First-principles data

With r²SCAN, we obtain for an O atom (neighbours Ga at 1.83 Å (which has 4 O), Ga at 1.86 Å (3 O), Zn at 1.97 Å (4 O); 3.02 Å from the defect) at an O vacancy (charge 0; the missing O was bonded to 1 In, 1 Ga and 1 Zn; nearest metals Zn at 1.3 Å, Ga at 2.0 Å, In at 2.4 Å, Ga at 3.2 Å and Ga at 3.5 Å) in amorphous InGaZnO4 (cooled at 270 K/ps) (remark: such values missed their lab check; a learned potential made the glass) a ¹⁷O quadrupolar coupling constant C_Q of 3.59 MHz and a η_Q of 0.45.